Calculated properties

At the PBEsol level, Ir2Co [Immm] shows a lattice constant a of 2.666 Å, a lattice constant b of 3.674 Å, a lattice constant c of 7.855 Å, a density of 19.14 g/cm³, a mean distance to the nearest neighbour of 2.588 Å and a shortest distance between two atoms of 2.578 Å.
According to PBEsol, the (110) surface of 3C-SiC [F-43m] (15.4 Å film, hydrogen-capped) has an electron affinity of 3.50 eV.
At the PBEsol level, Au$_{\mathrm{Pd}}$ in Cs$_2$PdF$_6$ [Fm-3m] (1 in 4) shows a lattice constant a of 8.978 Å, a mean distance from the doped site to its 6 nearest neighbours of 2.036 Å and a change in volume per atom of 0.845 %.
At the HSE06@PBE level, a sheet of SnPtS2Se2 [Pm] (1 layer) (remark: doubtful) shows an electron affinity of 4.35 eV.
According to SevenNet-l3i5 (machine-learned potential), the (1 0 0) face of KAg$_2$SbTe$_4$ [I-42m] (14.6 Å film) has a surface energy of 0.12 J/m2.
According to HSE06@PBE, the (0 0 1) face of monoclinic HfO$_2$ (5.2 Å film) has an electron affinity of 2.25 eV. When HfO2 (phase not stated) is measured, the electron affinity is 2.5 eV.
According to SevenNet-0 (machine-learned potential), Cu$_{\mathrm{i}}^{0}$ in ordered Hf$_{0.25}$Zr$_{0.5}$Ti$_{0.25}$O$_2$ [I-4] (24-atom cell, from the pure elements) has a formation energy of 3.81 eV.
At the PBE level, the (0 0 1) face of Si (5.4 Å film, hydrogen-capped) shows an ionization energy of 5.39 eV.
At the PBEsol level, H$_4$MnO$_2$Br$_2$ [C2/m] (remark: not the ground state) shows a volume of 14.5 Å³/atom.
According to LDA, the (1 1 0) face of CrFeCoZn [F-43m] (6.1 Å film) has a net magnetic moment of 1.42 μB/atom.
According to r2SCAN, the (0 1 0) face of TiMoGe$_2$ [P-6m2] (9.1 Å film) (remark: doubtful: it includes the strain energy of another functional's geometry) has a surface energy of 1.68 J/m2.
According to r2SCAN+D3(BJ), Si substituting for Ga (next to 3 As and 1 P) in GaAlPAs [P3m1] (1 in 8) (remark: doubtful: it includes the strain energy of another functional's geometry) has a substitution energy of 1.62 eV.